DFT results

FePt [P4/nmm] / PET-OMat-S (machine-learned potential) / minimum optical phonon frequency ω_min at the Γ point (imaginary modes negative): 66.94 1/cm
MgGa₂Te₄ (magnesium gallium telluride) [P-42m] / HSE06 hybrid DFT / minimum optical phonon frequency ω_min at the Γ point (imaginary modes negative): 58.02 1/cm
chalcopyrite CuGaSe2 [I-42d], +0.8% uniaxial strain along [100] / DFT (PBEsol) / minimum optical phonon frequency ω_min at the Γ point (imaginary modes negative): 63.02 1/cm
ScGa2 [P6/mmm] / HSE03 / minimum optical phonon frequency ω_min at the Γ point (imaginary modes negative): 66.82 1/cm
CdHg₅S₄Te₂ [P3m1], uniaxial [11-20] strain of +2% / r2SCAN meta-GGA / minimum optical phonon frequency ω_min at the Γ point (imaginary modes negative): 13.18 1/cm
AgNCO [Cmcm], (100) in-plane biaxial strain of -2% / rVV10 / minimum optical phonon frequency ω_min at the Γ point (imaginary modes negative): 11.55 1/cm
Nb₃Rh intermetallic [Fm-3m] / r2SCAN meta-GGA / minimum optical phonon frequency ω_min at the Γ point (imaginary modes negative): 169.4 1/cm
SnZn₄Se₅ (tin zinc selenide) [Imm2] / PET-OMat-S (machine-learned potential) / minimum optical phonon frequency ω_min at the Γ point (imaginary modes negative): 27.02 1/cm
CrZnSn₂O₆ (chromium zinc tin oxide) [R3] / r2SCAN meta-GGA / minimum optical phonon frequency ω_min at the Γ point (imaginary modes negative): 106.2 1/cm
L12 Pt3Ag [Pm-3m], +2% uniaxial strain along [110], other dimensions held / DFT (PBEsol) / minimum optical phonon frequency ω_min at the Γ point (imaginary modes negative): 115.4 1/cm
BeCd₆SeTe₆ [R3m] / PET-OMat-S+D3(BJ) (machine-learned potential) / minimum optical phonon frequency ω_min at the Γ point (imaginary modes negative): 15.21 1/cm
W₂InGaO₈ (tungsten indium gallium oxide) [Imm2], at p = 1.5 GPa / r2SCAN meta-GGA / minimum optical phonon frequency ω_min at the Γ point (imaginary modes negative): 88.34 1/cm
GaTeS [Cmcm], at p = 4.5 GPa / DFT (PBEsol) / minimum optical phonon frequency ω_min at the Γ point (imaginary modes negative): -108.2 1/cm
Mg₆NiPtPd₄ intermetallic [I4/mmm], uniaxial [001] strain of -0.8% / DFT (PBEsol) / minimum optical phonon frequency ω_min at the Γ point (imaginary modes negative): 83.27 1/cm
Ba₂PtAu intermetallic [Amm2] / SevenNet-l3i5 (machine-learned potential) / minimum optical phonon frequency ω_min at the Γ point (imaginary modes negative): 40.32 1/cm
KMgCuS2 [P2/c], at 1.5 GPa / PET-OMAD-S (machine-learned potential) / minimum optical phonon frequency ω_min at the Γ point (imaginary modes negative): -38.03 1/cm
V₃Ag₂ intermetallic [I4/mmm] / PET-OMat-S (machine-learned potential) / minimum optical phonon frequency ω_min at the Γ point (imaginary modes negative): 85.32 1/cm
P [R-3m], at 2 GPa / HSE06+D3 / minimum optical phonon frequency ω_min at the Γ point (imaginary modes negative): 41.49 1/cm
La₂Ag₄ZnIn₃ intermetallic [Amm2], +2.25% [100]/[010] shear strain / DFT (PBEsol) / minimum optical phonon frequency ω_min at the Γ point (imaginary modes negative): 16.96 1/cm
SrAcGaO4 [I4mm] / DFT (PBEsol) / minimum optical phonon frequency ω_min at the Γ point (imaginary modes negative): 93.95 1/cm / direction-averaged optical dielectric constant: 4.482 / long-wavelength refractive index n∞ averaged over polarisation directions: 2.117 / extraordinary minus ordinary refractive index: 0.014
SnCl₃Br [Pmn2₁], at p = 4.5 GPa / HSE06+D3 / minimum optical phonon frequency ω_min at the Γ point (imaginary modes negative): 42.90 1/cm
Li₂InGaSe₄ (lithium indium gallium selenide) [I-4] / DFT (PBEsol) / minimum optical phonon frequency ω_min at the Γ point (imaginary modes negative): 61.56 1/cm / direction-averaged optical dielectric constant: 6.035 / long-wavelength refractive index n∞ averaged over polarisation directions: 2.457 / extraordinary minus ordinary refractive index: 0.092
BaSrPdAl intermetallic [R3m] / DFT (PBEsol) / minimum optical phonon frequency ω_min at the Γ point (imaginary modes negative): 54.04 1/cm / phonon-limited basal-plane resistivity at room temperature: 54.89 μΩ·cm / phonon resistivity ρph parallel to c at room temperature: 76.36 μΩ·cm / λe-ph: 0.493 / mean free path of electrons at room temperature: 3.786 nm
CaWO4 [I41/a], +2.25% shear strain between [110] and [001] / r2SCAN meta-GGA / minimum optical phonon frequency ω_min at the Γ point (imaginary modes negative): 84.46 1/cm